{"formula": "Ti₂ZnN MAX phase", "case": "+1.2% uniaxial strain along [1-100]", "xc": "r2SCAN+rVV10", "electronic density of states near the Fermi level (within about 0.2 eV) [states/eV per atom]": 0.470, "energy difference ΔE with respect to the unstrained lattice [meV atom⁻¹]": 1.497, "tension-positive uniaxial stress [GPa]": 3.377}
{"formula": "hafnium titanium molybdenum nitride HfTi₂MoN₄", "sg": "P3m1", "xc": "mBEEF", "electronic density of states near the Fermi level (within about 0.2 eV) [states/eV per atom]": 0.535}